a-InGaZnO4 obtained at a quenching rate of 3 K ps⁻¹, 11 non-hydroxyl O atoms (those within 4 Å of the defect) at interstitial H (charge +1; as a hydroxyl; nearest metals In at 2.6 Å, In at 2.6 Å, In at 2.6 Å, Zn at 2.7 Å and Zn at 3.0 Å) by DFT (r2SCAN) (remark: not checked against measurements; a learned potential made the glass; without the cell's charged background, about 0.2 eV higher per unit of positive charge) → mean initial-state O 1s binding-energy shift (relative to the same atoms without the defect) 0.07 eV
TiO2 (P4_2/mnm), rutile structure, shear on the (010) plane in the [001] direction, remaining stresses relaxed to zero by DFT (r2SCAN) → true shear stress (at 1.4% shear strain) 1.79 GPa
substitutional yttrium on an tungsten site in a-W4N, site-averaged by RPBE on r2SCAN geometries (remark: not checked against measurements; a learned potential made the glass) → substitution energy (against bulk Y and bulk W) 1.32 eV
gaseous Sb4, name: tetraantimony by G0W0@ωB97X-D3(BJ)//ωB97X-D3(BJ) (remark: not checked against measurements) → binding energy of occupied level 2 (counted from the highest, with levels of like energy grouped) 8.9 eV, binding energy of occupied level 3 (counted from the highest, with levels of like energy grouped) 9.9 eV, binding energy of occupied level 4 (counted from the highest, with levels of like energy grouped) 15.0 eV, binding energy of occupied level 5 (counted from the highest, with levels of like energy grouped) 20.4 eV
cubic Sc2O3 (Ia-3), Al on Sc's site next to F on O's site, in its lowest form at each charge by DFT (r2SCAN) (remark: not checked against measurements) → lowest principal value of the elastic dipole (positive if it expands the crystal) (charge +1, Fermi level at the valence band top) -10.2 eV, middle principal value of the elastic dipole (positive if it expands the crystal) (charge +1, Fermi level at the valence band top) -7.1 eV, highest principal value of the elastic dipole (positive if it expands the crystal) (charge +1, Fermi level at the valence band top) -5.7 eV
clean Si0.5Ge0.5(100)-p(2×2) with buckled dimers, etch step (*Ge)(*Si)(*SiI)GeI → (*Ge)(*Si)GeI2 + *Si (I moving from its neighbour; once the site has reacted with 1 I2), periodic slab with a lateral area of 1.22 nm² by rev-vdW-DF2//r2SCAN+rVV10 (remark: r2SCAN+rVV10 missed its lab check on barriers; a higher saddle may lie on the way; one random arrangement of the alloy; other bonds change too; the product isn't quite the equation's; the saddle covers only a later part of the step; the saddle covers only part of the step) → reverse barrier 0.04 eV
a Si vacancy near the interface of HfO2/SiO2 on Si(110), 2.7 Å into the Si from interface 4, the lower (110) face of Si against SiO2, at a site bonded to 4 Si by DFT (r2SCAN) (remark: one site in one model; shallow levels aren't counted; a nearby site is lower; a lower state of another sort isn't counted) → stable charge with the Fermi level at the VBM of Si 1 e, stable charge with the Fermi level at the CBM of Si -1 e
MgO, Ti–F complex (TiMg–FO), lowest-energy configuration for each charge state by DFT (r2SCAN) (remark: the pair may not be bound; the supercell may bias an open shell's anisotropy; not checked against measurements) → slope of the formation energy with tensile biaxial strain in the (001) plane (charge +2, Fermi level at the valence band top, minimum over orientations) -110 meV/%, slope of the formation energy with tensile biaxial strain in the (001) plane (charge +2, Fermi level at the valence band top, maximum over orientations) -78 meV/%, slope of the formation energy with tensile strain under uniaxial stress along [110] (charge +2, Fermi level at the valence band top, minimum over orientations) -52 meV/%, slope of the formation energy with tensile strain under uniaxial stress along [110] (charge +2, Fermi level at the valence band top, maximum over orientations) -37 meV/%
bare monoclinic-phase HfO2 (001) substrate, surface O atom (bonded to 2 Hf, and to Ga of the adsorbate; level with the adsorbate-free surface's top heavy atom) beside intact adsorbed GaEt3, coverage = 0.95/nm2 by r2SCAN on r2SCAN+rVV10 geometries (remark: the surface is metastable, as it has a lower form) → Bader charge of O (ground state) -1.32 e, Bader charge of O (with the core hole, counting its charge) -0.80 e
Ru2Si (Pnma), freestanding 0.8 nm thick membrane with (010) surface orientation, made, 4 atomic layers thick, [100] transport direction, T = 300 K by PBEsol + non-self-consistent spin-orbit coupling on rescaled r2SCAN geometries (remark: not checked against measurements) → ballistic conductance per width (Fermi level shifted by -0.2 eV) 3.06 G₀/nm, ballistic conductance per width (Fermi level shifted by -0.1 eV) 3.61 G₀/nm, ballistic conductance per width (Fermi level shifted by +0.1 eV) 3.91 G₀/nm, ballistic conductance per width (Fermi level shifted by +0.2 eV) 4.34 G₀/nm
Ga3AlP4 (P-43m), Ir dopant on a Ga site (IrGa), chemically ordered alloy by G₀W₀@r2SCAN + r2SCAN relaxation energies (remark: spin-orbit coupling matters here, and is left out; less sure for a partly filled d or f shell; a lower state may be missing; a doubtful quasiparticle; not converged with the cell's size; not checked against measurements) → transition level above valence band (+1/0) 0.87 eV
diffusion of the interstitial B along the (103)[010] symmetric tilt grain boundary in C11b MoSi2 by DFT (PBEsol) (remark: not checked against measurements) → migration barrier (along [010]) 2.70 eV, migration barrier (along [-301]) 2.73 eV, migration barrier in the easiest direction minus the bulk's 0.75 eV, migration barrier in the easiest direction minus the bulk's, plus the segregation energy 0.18 eV